{"compound": "the reaction CH3CH2OH* → CH3CH2O* + H* on Mo(110) precovered with 2.3 (Cp) per nm²", "system": "1.75 nm² cell", "method": "rev-vdW-DF2", "remark": "not checked against measurements", "reaction energy (each species adsorbed separately) [eV]": -1.58}
{"compound": "(101) surface of α-cristobalite SiO₂ with 4.9 Q³ silanols/nm²", "system": "band of the O-H stretch of OH bonded to Si (one mode per cell) at the reacting site after the step O-SiMe3* + MoO2Cl2 → O-MoO2Cl* + SiMe3Cl (earlier: SiMe3(NMe2) binds at O-H and loses NMe2 as HNMe2), 1.6 nm² cell", "method": "DFT (PBEsol)", "remark": "not checked against measurements; the product may have lower forms", "infrared intensity (per cell, field normal to the surface) [km/mol]": 42}
{"compound": "gas-phase reaction Ta(NH₂)₃Cl₂ + NH₃ → Ta(NH₂)₄Cl + HCl", "method": "r²SCAN-D4//ωB97X-D3(BJ)", "remark": "the same calculation in ωB97M-V missed its lab check on activation energies; the saddle lies below the separated products", "activation enthalpy at 298 K (from separated reactants, singlet path) [kJ/mol]": 30.2}
{"compound": "tetragonal rutile stannic oxide", "system": "defect pair of a substitutional F impurity at the O site and a substitutional N impurity at the O site, charge 0, C2v symmetry", "method": "HSE06 at r²SCAN's lattice", "mean distance from N to 3 Sn neighbours (for the defect's N) [Å]": 2.003, "bond length F-Sn (the shortest at the defect) [Å]": 2.116}
{"compound": "HfZrO4", "space_group": "Cmmm", "system": "Pd on Hf's site", "method": "DD-RSH-CAM", "remark": "this charge state isn't settled", "distance from the Pd atom to its nearest neighbour, O (charge +2) [Å]": 1.95, "displacement of the Pd atom from the lattice site (charge +2) [Å]": 0.19, "distance from the Pd atom to its nearest neighbour, O (charge +1) [Å]": 1.96, "displacement of the Pd atom from the lattice site (charge +1) [Å]": 0.05}
{"compound": "aqueous oxidation of the Ge-Si bond of Ge(OH)-Si at a corner of a ten-atom cage cut from silicon and capped with H, as on a (111) face, with Si elsewhere (a cluster model of SiGe) by H2O2", "system": "3 further explicit waters, etchant at 1 mol/L, multistep oxidation", "method": "ωB97M-V/C-PCM//B3LYP-D4", "remark": "this method missed its lab check; ωB97M-V's barriers for Ge and SiGe are far above those from measured etch rates", "Gibbs energy barrier at 25 °C (largest rise from the reactants or any minimum reached first) [kJ/mol]": 85.4, "log10 of the Eyring rate per bond in s⁻¹ (25 °C, 1 mol/L of etchant)": -2.2}
{"compound": "hydroxylated α-Al₂O₃(0001) (15.3 bridging OH/nm²)", "system": "gain peak (mostly the bend of OH bonded to two Al and Ru) in the infrared difference spectrum (after less before, reacting groups only, field normal to the surface, 20 cm-1 line width) of the step Ru(dmbd)(CO)3 → Ru(dmbd)(CO)2* + CO (dmbd = 2,3-dimethylbutadiene), 1.4 nm² cell", "method": "r²SCAN+rVV10", "remark": "not checked against measurements; the product may have lower forms", "infrared intensity gained (per cell, as that of one line of the same height) [km/mol]": 45}
{"compound": "B4 zinc(II) oxide", "system": "defect pair of a substitutional Na impurity at the Zn site and a substitutional S impurity at the O site, charge +3, C1 but nearly Cs symmetry", "method": "PBEsol at r²SCAN's lattice", "remark": "further local modes may be missing", "mean distance from S to 2 O neighbours (for the defect's S) [Å]": 1.634}
{"compound": "individual Y atom on an uncovered MgO(100) substrate", "method": "DFT (PBEsol)", "remark": "the same calculation in r2SCAN+rVV10 missed its lab check on barriers; the program warned about an electronic state", "hopping diffusion barrier in the easiest direction [eV]": 0.713}
{"compound": "a 3-atom Re cluster on bare TiC(100)", "method": "r²SCAN+rVV10", "remark": "this method missed its lab check; reactions weren't searched for, so a lower one may exist", "energy of a form that breaks surface bonds, relative to the lowest intact form [eV]": -0.03}
{"compound": "GaAl₃P₄", "space_group": "P-43m", "system": "interstitial Si, an ordered alloy", "method": "r²SCAN with HSE06 band edges", "remark": "a lower state may be missing; the guest may have taken a host atom's site; a further charge may be stable", "highest stable charge [e]": 4}
{"compound": "HBr on an a-Si₃N₄ slab with 4.3 F and 4.3 NH groups per nm²", "system": "coverage 0.86 per nm², intact", "method": "r²SCAN+rVV10", "remark": "one small patch, and a learned potential made the glass; the surface is metastable, as it has a lower form; at best metastable, as a reacted form is lower in r2SCAN+rVV10", "shortest hydrogen bond (Br-H···N, from the adsorbate's H to the acceptor) [Å]": 1.79, "largest change in Br-H bond length on adsorption [Å]": 0.063}
{"compound": "amorphous phase of In-Ga-Zn-O with 3:2:1 cation stoichiometry", "system": "O atom (bonded to 3 In and 1 Zn; 3.13 Å from the defect) at interstitial H (charge +1; as a hydroxyl; nearest metals Ga at 2.3 Å, Zn at 2.5 Å, Ga at 2.7 Å, In at 2.7 Å and Ga at 3.0 Å)", "method": "r2SCAN meta-GGA", "remark": "not checked against measurements; a learned potential made the glass; without the cell's charged background, about 0.2 eV higher per unit of positive charge; with the core hole its sign may differ", "initial-state O 1s binding-energy shift (relative to its element's mean in the defect-free film) [eV]": 0.50, "initial-state O 1s binding-energy shift (relative to the same atom without the defect) [eV]": 0.11}
{"compound": "low-density a-InGaZnO₄ model with ρ = 5.53 g·cm⁻³", "system": "O atom (bonded to 1 In and 3 Zn; 3.16 Å from the defect) at interstitial H (charge +1; as a hydroxyl; nearest metals Ga at 2.3 Å, Zn at 2.4 Å, Zn at 2.5 Å, Zn at 2.5 Å and Ga at 2.9 Å)", "method": "r2SCAN meta-GGA", "remark": "not checked against measurements; a learned potential made the glass; without the cell's charged background, about 0.2 eV higher per unit of positive charge; with the core hole its sign may differ", "initial-state O 1s binding-energy shift (relative to its element's mean in the defect-free film) [eV]": 0.56, "initial-state O 1s binding-energy shift (relative to the same atom without the defect) [eV]": 0.15}
{"compound": "*CH₂NH₂ → *CHNH₂ + *H on NiAl(100) (Al-terminated)", "method": "rev-vdW-DF2", "remark": "this method missed its lab check", "activation barrier from the adsorbed reactant [eV]": 1.53}
{"compound": "monoclinic hafnia", "system": "defect pair of a substitutional C impurity at the O site and an O vacancy, on the O site with 4 Hf neighbours at a mean 2.20 Å and the O site with 3 Hf neighbours at a mean 2.08 Å, net spin 0 μB at charge +2 and 1 μB at charge +1, in a metastable form at charge +2", "method": "DD-r²SCAN + one-dimensional multiphonon theory with HSE06 coupling", "remark": "one charge is never the lowest (negative U); a lower electronic state was found; the carrier changes its orbital on the way; one vibration describes it poorly; the host also self-traps holes; such values missed their lab check badly, and real capture can be far faster", "direct multiphonon capture cross-section at 300 K (hole capture at charge +1) [cm²]": 7.3e-21}